Simulation summary

Crystal; Space group; System; Theory; Remark; Result
MgZnSeTe; R3m, rhombohedral; -; LDA; -; "electronic density of states near the Fermi level (within about 0.2 eV) 0.195 states/eV per atom; average vF 4.653 10⁵ m/s"
L12 Pd3Fe; -; -; PBE; doubtful; electronic density of states near the Fermi level (within about 0.2 eV) 0.867 states/eV per atom
AgGaS2; P-6m2, hexagonal; -; r2SCAN+D3(BJ); -; electronic density of states near the Fermi level (within about 0.2 eV) 0.345 states/eV per atom
bcc W; -; -1.5% equibiaxial strain in (001); WC; -; "electronic density of states near the Fermi level (within about 0.2 eV) 0.464 states/eV per atom; average vF 8.213 10⁵ m/s"